When tetragonal LaVO4 (space group I41/amd) is calculated with DD-RSH-CAM with spin-orbit coupling, the calculated minimum direct energy gap less the fundamental gap with the dielectric-dependent range-separated hybrid DD-RSH-CAM is 0.04 eV.
When Mg₃Ga₂Se₆ (space group R3) is calculated with DFT-r2SCAN, the ΔEf is -1.09 eV/atom.
When Hg₃CdTe₄ (space group I4̄2m) is calculated with DFT-HSE06, the calculated Eg is 0.33 eV.
When OsSbS (space group P2₁/c) is calculated with r²SCAN+rVV10, the V/N is 18.5 Å³/atom.